At the BEEF-vdW level, SnCdCu2Se3Te in Cm, #8 shows a formation energy of -0.33 eV per atom.

According to DFT-r2SCAN, Zr2AgAl in P4/mmm (+1% uniaxial strain along [110]) has an a of 3.077 Å, a unit cell dimension c of 8.208 Å, a density of 6.779 g/cm³, a mean nearest-neighbour distance of 2.968 Å, a shortest Ag–X distance (X in the first shell) of 3.010 Å and a longest Ag bond length in the first coordination shell of 3.077 Å.

At the DFT-HSE06 level, Lu in P63/mmc shows a computed energy band gap of 0.00 eV. Measurements on it find a band gap of 0 eV (a metal, no gap).

According to TPSS, CaF2-type platinum dialuminide (+2.4% uniaxial strain along [111], other dimensions held) has a density of states within about 0.2 eV of the Fermi energy of 0.398 states/eV per atom, a Fermi-surface average of vF of 9.899 10⁵ m/s, a total energy per atom referenced to zero strain of 6.066 meV/atom and an axial stress under uniaxial loading (tensile positive) of 4.531 GPa.

At the HSE06+D3(BJ) level, VHfI6 in P-31m, #162 (remark: not the ground state) shows a max. atomic spin moment ms of 2.599 μ_B.

According to DFT-PBEsol, VWSiGe3 in Amm2, #38 (remark: without LO-TO splitting) has a highest phonon wavenumber at q = 0 (without LO–TO splitting) of 325 cm^-1.

According to DD-PBE0+SOC, AlLiRb2F6 in P-3m1, #164 (-3% biaxial strain in the (11-20) plane) has a computed minimum vertical band gap of 13.32 eV.

At the r2SCAN+rVV10+SOC level, Zn4LuMg2 in I4/mmm, #139 shows a formation energy of -0.19 eV per atom.

According to DFT-HSE06, MgCaSrN6C6O6 in R3, #146 (remark: doubtful) has a me* of 1.68 mₑ.

At the B3LYP level, LiBC4As4 in P-43m, #215 (remark: without LO-TO splitting) shows a highest phonon wavenumber at q = 0 (without LO–TO splitting) of 1337 cm^-1.

At the DFT-r2SCAN level, Ti2TaC2 in C2/c shows a volume per atom of 12.5 Å3/atom.

At the HSE06+BSE level, AsOF in P2_1, #4 shows a ground-state direct-exciton binding energy of 1.122 eV, an E_opt (first bright exciton) of 4.427 eV and a refractive index n at 589 nm with electron-hole interaction of 1.943.

According to r2SCAN+rVV10, Ti6SeO5 in P-62m (+2% biaxial strain in the (10-10) plane) has a total energy per atom referenced to zero strain of 11.78 meV/atom and a mean in-plane stress σ∥ (positive = tensile) of 8.534 GPa.

According to LC-ωPBE, Sn2HfO6 in P-31m, #162 (+2.4% uniaxial strain along [0001], other dimensions held) has a computed energy band gap of 10.55 eV.

According to DFT-PBEsol, calcite LuBO3 in R-3c has a G_VRH of 66.06 GPa, an E_Hill of 173.6 GPa, a stiffness matrix element C11 of 294.0 GPa, a stiffness matrix element C12 of 126.5 GPa, a stiffness matrix element C13 of 111.2 GPa and a stiffness matrix element C33 of 172.0 GPa.

At the revTPSS level, ScMnNiRh in Pmmm (remark: doubtful: it includes the strain energy of another functional's geometry) shows a mixing energy relative to ScMnRh2 and ScMnNi2 in the P4/mmm structure of -10.58 meV/atom.